compound, symmetry, functional, result
Rb2NaTlF6, "C2/m, monoclinic", DFT (r2SCAN), field gradient Vzz (Rb) -0.47 ×10²¹ V/m²; field gradient's asymmetry (Rb) 0.41; quadrupole coupling size (Rb) 1.50 MHz; highest NQR line (Rb) 0.773 MHz; field gradient Vzz (Na) 0.05 ×10²¹ V/m²; field gradient's asymmetry (Na) 0.30
Sc2RuAuC, "P4/mmm, tetragonal", DFT (r2SCAN), permittivity at 633 nm (ε1) -3.3; permittivity at 633 nm (ε2) 12